Computed values

According to LAK on r2SCAN geometries, an O atom (bonded to 3 In and 1 Ga; to 2 In and 1 Ga without the defect; 3.85 Å from the defect) at interstitial H (charge +1; as a hydroxyl; nearest metals In at 2.4 Å, In at 2.7 Å, Zn at 2.8 Å, Ga at 2.8 Å and In at 2.9 Å) in glassy InGaZnO₄ (remark: such values missed their lab check; a learned potential made the glass) has a quadrupole coupling C_Q of ¹⁷O of 2.33 MHz.